DFT results

With HSE06//r²SCAN+rVV10, we obtain for reconstructed F/NH-containing amorphous Si3N4 with 3.4 nm⁻² of N each substituted by 3 F (1.16 nm² cell) (remark: a rebuilt layer, which a real surface needn't reach; one patch of a glass that a learned potential made) a lowest unoccupied eigenvalue of the upper half of the slab, aligned to the vacuum level of -1.85 eV.